a-Ti0.50Ge0.50/Ge (contact sample 1, dopant: B_Ge, plane 2, site 2, NN: 4 Ge); r²SCAN (VASP, relaxed); segregation energy from the bulk 0.215 eV; shift of the electron barrier 0.211 eV; volume added by the dopant -17.2 Å³
Σ9(114) grain boundary in Mo with S in hole 1 and S in hole 2 and C for its tight atom; PET-MAD (a learned potential); segregation energy per defect -1.66 eV; excess volume 2.31 Å
Σ17(410) GB of Co with B inserted in cavity 1; PET-OMATPES (a learned potential); segregation energy per defect -2.39 eV; boundary energy -0.0682 J/m²; excess volume 0.227 Å
gallium dopant replacing silicon at site 1 of atomic plane 3 (coordinated by 4 Si) at the interface between silicon and amorphous Ti0.50Si0.50, wide sample 6; r²SCAN (VASP, relaxed); segregation energy from the bulk -0.441 eV; shift of the electron barrier 0.255 eV; volume added by the dopant 1.70 Å³
2-fold supercell of the Σ5(210) iridium grain boundary with phosphorus and boron co-segregated to interstitial sites 1 and 2 respectively; PET-MAD (a learned potential); segregation energy per defect -1.20 eV; boundary energy 0.22 J/m²; excess volume 0.730 Å
B_Si in the film at the a-Ti0.50Si0.50/Si interface (sample 17, site 7, neighbors: 7 Ti, 2 Si); PET-MAD (a learned potential, unrelaxed); segregation energy from the bulk 0.211 eV
oxygen adsorbed on Be(0001) strained by -4.5%; HSE06 (our DFT code, free layers: 4, k points: 12, layers: 8); O adsorption energy at 1/4 ML -3.60 eV; O adsorption energy from 1/4 to 1/2 ML -2.98 eV; O adsorption energy from 1/2 to 1 ML 0.686 eV; change in work function at 1/4 ML 0.43 eV
insertion reaction of P(NH2) with the H3Ge–PH2 σ bond; MP2 (PySCF); binding energy of the complex 90.48 kJ/mol; insertion barrier -36.18 kJ/mol; reaction energy -214.18 kJ/mol
O adsorbed on monolayer Ni on Cu/Co(0001) under +3.6% strain; the mean of r²SCAN and BEEF-vdW (remark: may be unconverged); change in work function at 1/4 ML 0.56 eV
a Σ13(510) grain boundary in Mo with its tight atom taken out; PET-MAD (a learned potential); segregation energy per defect -2.64 eV; boundary energy 1.68 J/m²; excess volume 0.153 Å
Ga dopant occupying the Ge position surrounded by 7 Ti and 2 Si within amorphous Ti0.62(Si,Ge)0.38 in contact with Si0.5Ge0.5 (site 6 of sample 4); a tunnelling model on HSE06+SOC; log10 of the contact resistivity in Ω cm² -8.88
oxygen on Cu(111); r²SCAN (VASP, four layers); O adsorption energy at 1/4 ML -1.71 eV; O adsorption energy from 1/4 to 1/2 ML -0.33 eV; change in work function at 1/4 ML 0.91 eV; upright O vibration at 1/4 ML 482 cm⁻¹